DFT results

G0W0 from r2SCAN (with r2SCAN's spin-orbit coupling added) predicts that rock salt barium telluride has a theoretical least direct gap by G0W0 with spin-orbit coupling of 3.16 eV and a theoretical excess of the least direct gap over the band gap by G0W0 with spin-orbit coupling of 0.40 eV.